At the r2SCAN+D3(BJ) level, rhombohedral BiGaO$_{3}$ (No. 148) shows an E$_{f}$ of -1.66 eV atom⁻¹.